First-principles data

We ran MACE-MPA-0 (machine-learned potential) on InLuLa₂O₆ (space group No. 146) (remark: without LO-TO splitting) and found that its highest-frequency Γ mode without LO–TO splitting is 541 cm-1.
We ran WC on BiInAgNi₂ (space group No. 156) and found that its DOS near EF (about ±0.2 eV) is 0.359 states/eV per atom.
When TaAsI (space group R3m) (at 1 GPa) is calculated with PBE+D3(BJ) (remark: doubtful: the average over energy may be far from the value at the Fermi level itself, and can even change the other way), the DOS near EF (about ±0.2 eV) is 0.510 states/eV per atom.
We ran PET-OMat-S+D3(BJ) (machine-learned potential) on Pb₂SiGeN₄ (space group No. 156) ((0001) biaxial strain, ε = +2%) and found that its strain-induced change in total energy is 11.10 meV atom⁻¹ and its average of the two in-plane principal stresses (tension taken as positive) is 5.403 GPa.
We ran DFT (PBE) on Sn₂ZrBa₃O₉ (space group No. 65) and found that its conduction-band effective mass is 0.29 m0.
We ran DFT (PBEsol) on InGa5Sc2N8 (space group P-42m) and found that its volume per atom is 12.5 Å³/atom.
We ran r2SCAN meta-GGA on PtPdTe₂ (space group No. 164) and found that its DOS near EF (about ±0.2 eV) is 0.489 states/eV per atom.
We ran GW (G0W0@LDA) on TlKI₂ (space group No. 164) and found that its calculated lowest direct bandgap is 4.385 eV.
We ran r2SCAN meta-GGA on SnTiSr₂O₆ (space group No. 123) and found that its volume per atom is 12.7 Å³/atom.
We ran DFT (PBEsol) on Ni₈PtCoFe₂ (space group No. 38) (uniaxially strained by -3.6% along [001], zero transverse strain) and found that its avg. NN distance rNN is 2.365 Å, its minimum first-shell distance around Pt is 2.460 Å and its longest Pt bond length in the first coordination shell is 2.514 Å.
When germanium monosulfide (GeS) (space group No. 186) is calculated with TPSS (remark: doubtful: it includes the strain energy of another functional's geometry), the ΔEf is -0.12 eV atom⁻¹. As measured, GeS (orthorhombic, Pnma) has a formation enthalpy of -69 kJ/mol.
We ran PET-OMat-S (machine-learned potential) on VNbN₂ (space group No. 174) ((0001) biaxial strain, ε = -3%) and found that its volume per atom is 9.4 Å³/atom.